Simulation summary

According to r2SCAN, Ca on Hf's site next to Ti on Hf's site in monoclinic HfO2 in P21/c (in its lowest form at each charge) (remark: the pair may not be bound; not checked against measurements) has a relaxation volume (charge -3, Fermi level at the valence band top) of 10.6 Å³ and a relaxation volume (charge -3, Fermi level at the conduction band bottom) of 8.0 Å³.
At the DD-r2SCAN level, the Si-vacancy pair (Si(Hf)–V(O)) in hafnium(IV) silicate (HfSiO4) in I41/amd (most stable geometry for each charge state) (remark: not checked against measurements) shows a relaxation volume (charge -1, Fermi level at the valence band top) of -0.6 Å³ and a relaxation volume (charge -1, Fermi level at the conduction band bottom) of -4.5 Å³.
At the PBEsol level, a Br interstitial in alpha-quartz germanium(IV) oxide in P3121 (at the global minimum of its migration energy profile) (remark: not checked against measurements) shows a relaxation volume (charge +1, Fermi level at the valence band top) of 26.4 Å³ and a relaxation volume (charge +1, Fermi level at the conduction band bottom) of 31.4 Å³.
According to r2SCAN, a N interstitial in trinickel aluminide (Ni3Al) in Pm-3m (N at its preferred site, with 6 Ni in its coordination shell) (remark: run without spin, though r2SCAN would give the crystal moments; rough, from a coarse k-mesh) has a relaxation volume of 8.4 Å³.
According to r2SCAN, the Ca-H pair (Ca(Y)–H(i)) in cubic yttrium sesquioxide in Ia-3 (most stable geometry for each charge state) (remark: not checked against measurements) has a relaxation volume (charge 0) of 4.0 Å³, a slope of the formation energy with tensile biaxial strain in the (001) plane (charge 0, minimum over orientations) of -58 meV/%, a slope of the formation energy with tensile biaxial strain in the (001) plane (charge 0, maximum over orientations) of -9 meV/%, a slope of the formation energy with tensile strain under uniaxial stress along [110] (charge 0, minimum over orientations) of -37 meV/% and a slope of the formation energy with tensile strain under uniaxial stress along [110] (charge 0, maximum over orientations) of 0 meV/%.
According to HSE06, Si on C's site next to interstitial O in 4H-SiC in P63mc (in its lowest form at each charge) (remark: not checked against measurements) has a relaxation volume (charge 0) of 22.5 Å³, a slope of the formation energy with tensile biaxial strain in the (001) plane (charge 0) of -642 meV/%, a slope of the formation energy with tensile strain under uniaxial stress along [100] (charge 0, minimum over orientations) of -317 meV/% and a slope of the formation energy with tensile strain under uniaxial stress along [100] (charge 0, maximum over orientations) of -173 meV/%.
According to HSE06, Pd on a lattice site in diamond (carbon) (most stable geometry for each charge state) has a relaxation volume (charge -1, Fermi level at the valence band top) of 13.3 Å³, a relaxation volume (charge -1, Fermi level at the conduction band bottom) of 12.4 Å³, a slope of the formation energy with tensile biaxial strain in the (001) plane (charge -1, Fermi level at the valence band top) of -687 meV/% and a slope of the formation energy with tensile strain under uniaxial stress along [110] (charge -1, Fermi level at the valence band top) of -340 meV/%.
At the r2SCAN level, Cd on a lattice site in germanium (Ge) (most stable geometry for each charge state) shows a relaxation volume (charge 0) of 10.9 Å³, a slope of the formation energy with tensile biaxial strain in the (001) plane (charge 0) of -63 meV/%, a slope of the formation energy with tensile strain under uniaxial stress along [110] (charge 0, minimum over orientations) of -56 meV/% and a slope of the formation energy with tensile strain under uniaxial stress along [110] (charge 0, maximum over orientations) of -6 meV/%.
At the DD-r2SCAN level, the F-F pair (F(O)–F(O)) in bromellite (beryllium monoxide) (most stable geometry for each charge state) (remark: not checked against measurements) shows a relaxation volume (charge 0) of 8.4 Å³, a slope of the formation energy with tensile biaxial strain in the (001) plane (charge 0) of -319 meV/%, a slope of the formation energy with tensile strain under uniaxial stress along [100] (charge 0, minimum over orientations) of -158 meV/% and a slope of the formation energy with tensile strain under uniaxial stress along [100] (charge 0, maximum over orientations) of -95 meV/%.
At the RPBE level, a He interstitial in cobalt metal (Co) in P63/mmc (FM state, most stable position, He 3-fold coordinated to Co) (remark: rough, from a coarse k-mesh) shows a relaxation volume of 8.0 Å³.
At the r2SCAN level, the In-vacancy pair (In(Zn)–V(Zn)) in zinc blende ZnS in F-43m (at the global minimum of its migration energy profile) (remark: a rival form or path lies close; not checked against measurements) shows a relaxation volume (charge -1, Fermi level at the valence band top) of 0.9 Å³ and a relaxation volume (charge -1, Fermi level at the conduction band bottom) of -8.4 Å³.
According to r2SCAN, a Re-on-Si substitution in zinc blende Si0.5Ge0.5 (atomically ordered alloy, global-minimum geometry for each charge state q) (remark: not checked against measurements) has a relaxation volume (charge 0) of 3.4 Å³, a slope of the formation energy with tensile biaxial strain in the (001) plane (charge 0, minimum over orientations) of -31 meV/%, a slope of the formation energy with tensile biaxial strain in the (001) plane (charge 0, maximum over orientations) of -8 meV/%, a slope of the formation energy with tensile strain under uniaxial stress along [110] (charge 0, minimum over orientations) of -15 meV/% and a slope of the formation energy with tensile strain under uniaxial stress along [110] (charge 0, maximum over orientations) of -4 meV/%.
At the DD-r2SCAN level, Re on Zn's site in wurtzite ZnO in P63mc (in its lowest form at each charge) (remark: not checked against measurements) shows a relaxation volume (charge +3, Fermi level at the valence band top) of 17.2 Å³, a relaxation volume (charge +3, Fermi level at the conduction band bottom) of 24.6 Å³, a slope of the formation energy with tensile biaxial strain in the (001) plane (charge +3, Fermi level at the valence band top) of -270 meV/% and a slope of the formation energy with tensile strain under uniaxial stress along [100] (charge +3, Fermi level at the valence band top) of -74 meV/%.
At the DD-r2SCAN level, the Se-H pair (Se(P)–H(i)) in indium monophosphide (InP) (most stable geometry for each charge state) (remark: the pair may not be bound) shows a relaxation volume (charge +2, Fermi level at the valence band top) of 23.4 Å³, a relaxation volume (charge +2, Fermi level at the conduction band bottom) of 51.5 Å³, a slope of the formation energy with tensile biaxial strain in the (001) plane (charge +2, Fermi level at the valence band top, minimum over orientations) of -99 meV/%, a slope of the formation energy with tensile biaxial strain in the (001) plane (charge +2, Fermi level at the valence band top, maximum over orientations) of -87 meV/%, a slope of the formation energy with tensile strain under uniaxial stress along [110] (charge +2, Fermi level at the valence band top, minimum over orientations) of -60 meV/% and a slope of the formation energy with tensile strain under uniaxial stress along [110] (charge +2, Fermi level at the valence band top, maximum over orientations) of -38 meV/%.
According to DD-r2SCAN, the Be-C pair (Be(B)–C(As)) in c-boron monoarsenide (most stable geometry for each charge state) (remark: not checked against measurements) has a relaxation volume (charge 0) of -9.6 Å³, a slope of the formation energy with tensile biaxial strain in the (001) plane (charge 0) of 134 meV/%, a slope of the formation energy with tensile strain under uniaxial stress along [110] (charge 0, minimum over orientations) of 45 meV/% and a slope of the formation energy with tensile strain under uniaxial stress along [110] (charge 0, maximum over orientations) of 87 meV/%.
At the DD-r2SCAN level, the Ge-O pair (Ge(Si)–O(i)) in α-quartz silicon(IV) oxide (most stable geometry for each charge state) (remark: not checked against measurements) shows a relaxation volume (charge -2, Fermi level at the valence band top) of 36.6 Å³, a relaxation volume (charge -2, Fermi level at the conduction band bottom) of -4.8 Å³, a slope of the formation energy with tensile biaxial strain in the (001) plane (charge -2, Fermi level at the valence band top) of -217 meV/%, a slope of the formation energy with tensile strain under uniaxial stress along [100] (charge -2, Fermi level at the valence band top, minimum over orientations) of -115 meV/% and a slope of the formation energy with tensile strain under uniaxial stress along [100] (charge -2, Fermi level at the valence band top, maximum over orientations) of -78 meV/%.
According to DD-r2SCAN, the Mg-Si pair (Mg(Si)–Si(N)) in beta-trisilicon tetranitride in P63/m (most stable geometry for each charge state) (remark: not checked against measurements) has a relaxation volume (charge +3, Fermi level at the valence band top) of 1.1 Å³, a relaxation volume (charge +3, Fermi level at the conduction band bottom) of 7.9 Å³, a slope of the formation energy with tensile biaxial strain in the (001) plane (charge +3, Fermi level at the valence band top) of -233 meV/%, a slope of the formation energy with tensile strain under uniaxial stress along [100] (charge +3, Fermi level at the valence band top, minimum over orientations) of -139 meV/% and a slope of the formation energy with tensile strain under uniaxial stress along [100] (charge +3, Fermi level at the valence band top, maximum over orientations) of 42 meV/%.
At the r2SCAN level, the Hf-Zn pair (Hf(Ga)–Zn(Ga)) in beta-gallium sesquioxide in C2/m (most stable geometry for each charge state) (remark: not checked against measurements) shows a relaxation volume (charge +1, Fermi level at the valence band top) of 10.6 Å³ and a relaxation volume (charge +1, Fermi level at the conduction band bottom) of 17.8 Å³.
At the HSE06 level, the Ca-Zr pair (Ca(Al)–Zr(Al)) in alpha-aluminum(III) oxide (most stable geometry for each charge state) (remark: not checked against measurements) shows a relaxation volume (charge +1, Fermi level at the valence band top) of 23.3 Å³ and a relaxation volume (charge +1, Fermi level at the conduction band bottom) of 31.5 Å³.
At the PBEsol level, a N interstitial in calcium difluoride (CaF2) in Fm-3m (at the global minimum of its migration energy profile) (remark: not checked against measurements) shows a relaxation volume (charge +1, Fermi level at the valence band top) of 11.9 Å³ and a relaxation volume (charge +1, Fermi level at the conduction band bottom) of 22.8 Å³.
According to r2SCAN, the Mn-Si pair (Mn(Ga)–Si(Ga)) in gallium mononitride (GaN) (most stable geometry for each charge state) (remark: not checked against measurements) has a relaxation volume (charge 0) of -1.6 Å³, a slope of the formation energy with tensile biaxial strain in the (001) plane (charge 0) of 41 meV/% and a slope of the formation energy with tensile strain under uniaxial stress along [100] (charge 0) of 14 meV/%.
At the DD-r2SCAN level, the S-vacancy pair (S(P)–V(Ga)) in gallium monophosphide (GaP) (most stable geometry for each charge state) (remark: not checked against measurements) shows a relaxation volume (charge -1, Fermi level at the valence band top) of -9.2 Å³, a relaxation volume (charge -1, Fermi level at the conduction band bottom) of -6.3 Å³, a slope of the formation energy with tensile biaxial strain in the (001) plane (charge -1, Fermi level at the valence band top, minimum over orientations) of 37 meV/%, a slope of the formation energy with tensile biaxial strain in the (001) plane (charge -1, Fermi level at the valence band top, maximum over orientations) of 71 meV/%, a slope of the formation energy with tensile strain under uniaxial stress along [110] (charge -1, Fermi level at the valence band top, minimum over orientations) of 9 meV/% and a slope of the formation energy with tensile strain under uniaxial stress along [110] (charge -1, Fermi level at the valence band top, maximum over orientations) of 60 meV/%.
At the r2SCAN level, migration of the Ar interstitial in AlTiN2 in I41/amd (Ar kicks out a host N in its rest configuration, highest-energy saddle point for 3D diffusion, 2×Al, 4×N and 2×Ti around Ar, displaced host N) (remark: rough, from a coarse k-mesh) shows a relaxation volume of 27.9 Å³.
According to DD-r2SCAN, a Sn-on-Cd substitution in cadmium(II) telluride (CdTe) (most stable geometry for each charge state) (remark: not checked against measurements) has a relaxation volume (charge 0) of 20.4 Å³, a slope of the formation energy with tensile biaxial strain in the (001) plane (charge 0) of -35 meV/% and a slope of the formation energy with tensile strain under uniaxial stress along [110] (charge 0) of -18 meV/%.